Calculated properties

compound, space group, system, theory, remark, result
Sn2CdZnSc2, Amm2, -, DFT-HSE06, -, density of states within about 0.4 eV of the Fermi level 0.348 states/eV per atom; highest zone-centre vibration of the computed cell 219.3 cm⁻¹
Ge5Si3, Cm, "biaxial ε∥ = -1%, (010) plane", PET-OMat-S (machine-learned potential), without LO-TO splitting, highest zone-center phonon frequency 402 cm-1
CuAgBa2S4, P4/mmm, -, DFT-r2SCAN, -, density 4.721 g/cm³; mean distance to the nearest neighbour 2.576 Å; lattice constant a 6.872 Å; lattice constant c 4.278 Å; mean distance from the Ba site to its 6 nearest neighbours 3.239 Å
WRuCN, I41md, -, PET-OMat-S (machine-learned potential), -, formation energy 0.3 eV/atom
Zn2Pt2Ba, I4/mmm, pressure: 2 GPa, DFT-r2SCAN, -, lattice constant a 4.326 Å; lattice constant c 10.93 Å; density 10.69 g/cm³; mean distance to the nearest neighbour 2.722 Å; shortest distance from Pt to its first shell of neighbours 2.567 Å; longest distance from Pt to its first shell of neighbours 2.701 Å
YHBrI, R3m, -, r2SCAN+D3(BJ), -, mean electron effective mass 1.04 m_e
Rh2AlSc, Fm-3m, -, DFT-PBEsol, -, formation energy -1.1 eV/atom
Zn4SSeTe2, R3m, -, DFT-HSE06, -, theoretical smallest direct gap 1.382 eV
L12 Ti3Au, -, -, DFT-HSE06, without LO-TO splitting, highest zone-center phonon frequency 249 cm-1
Ga7P2N4Sb, R3m, -, DFT-r2SCAN, -, density 5.320 g/cm³; mean distance to the nearest neighbour 2.083 Å; lattice constant a 3.349 Å; lattice constant c 70.16 Å; mean distance from the N site to its 4 nearest neighbours 2.010 Å
Al4CuPdSc2, Amm2, -, PET-MAD-S 1.6 (machine-learned potential), -, lowest optical phonon at the zone centre (negative if imaginary) 128.4 cm⁻¹
Ga5PAs4, I-4m2, -, DFT-r2SCAN, -, hole mass (harmonic mean over directions) 0.143 m_e
HgLi2SiSe4, I-4, -, DFT-PBEsol, without LO-TO splitting, highest zone-center phonon frequency 404 cm-1
BiCaBO4, C2/m, -, TM, -, hole mass (harmonic mean over directions) 1.176 m_e
MgCO3, P321, -, GW (G₀W₀@r2SCAN), -, theoretical smallest direct gap 8.617 eV
Sc2CdGa3, P3m1, -, WC, -, density of states within about 0.2 eV of the Fermi level 0.457 states/eV per atom
CdPb3Te2S2, Pmmm, -, DFT-HSE06, -, formation energy -0.4 eV/atom
TiZrHfTeS5, P1, -, r2SCAN+rVV10, doubtful, mean electron effective mass 0.67 m_e
C2F6O3, P-1, pressure: 6 GPa, r2SCAN+rVV10, -, theoretical band gap 5.5 eV
Ca2SF2, P-3m1, -, AM05, -, theoretical band gap 3.7 eV
V3Te2, I4/mmm, -, HSE06+D3(BJ), -, formation energy -0.3 eV/atom
CdRbP, P-6m2, -, DFT-r2SCAN, doubtful: two programs disagree under PBEsol, mean lattice thermal conductivity at 300 K 2.340 W/(m K); lattice thermal conductivity across the c axis at 300 K 2.836 W/(m K); lattice thermal conductivity along the c axis at 300 K 1.349 W/(m K); mean lattice thermal conductivity at 300 K with a single isotope of each element 2.369 W/(m K)
SbN9, R-3, pressure: 2 GPa, r2SCAN+D3(BJ), -, lowest optical phonon at the zone centre (negative if imaginary) 74.69 cm⁻¹
Ga2SiO5, Pnnm, -, DFT-r2SCAN, -, density 4.416 g/cm³; mean distance to the nearest neighbour 1.727 Å; lattice constant a 7.982 Å; lattice constant b 8.121 Å; lattice constant c 5.743 Å; mean distance from Ga to its 5 nearest neighbours 1.941 Å
Al4Au5PtCa2, Cmmm, -, DFT-PBEsol, doubtful: the cell and its end members may not have kept one structure, energy of mixing from CaPt3Al2 and CaAu3Al2 in the P6/mmm structure 7.045 meV/atom
Ni3IrLu2, R-3m, -, DFT-HSE06, -, density of states within about 0.2 eV of the Fermi level 0.516 states/eV per atom
Al2BaSe2Te2, Cccm, under uniaxial strain of -2% in the [100] direction, PET-OMAD-S (machine-learned potential), -, "energy relative to the unstrained cell 2.240 meV/atom; uniaxial stress, positive in tension -1.127 GPa"
NiPdIrTa, I-4m2, -, DFT-r2SCAN, -, density 15.75 g/cm³; mean distance to the nearest neighbour 2.707 Å; lattice constant a 3.874 Å; lattice constant c 7.562 Å; mean distance from the Pd site to its 12 nearest neighbours 2.717 Å
GaB2NAs2, P3m1, -, rSCAN, -, formation energy -0.3 eV/atom
Mg5Se2Te3, R3m, -, LAK, doubtful: it includes the strain energy of another functional's geometry, formation energy -1.1 eV/atom
CuPdLa2Ge2, P-6m2, under uniaxial strain of +0.8% in the [1-100] direction, DFT-HSE06, -, lowest optical phonon at the zone centre (negative if imaginary) 35.48 cm⁻¹
AuRh3La2, R-3m, at the lattice parameters of La2Rh3Ni, DFT-PBEsol, -, resistivity from phonons at 300 K (in the basal plane) 34.63 μΩ cm; resistivity from phonons at 300 K (along c) 32.95 μΩ cm; electron-phonon coupling constant λ 0.451; electrons' mean free path at 300 K 4.056 nm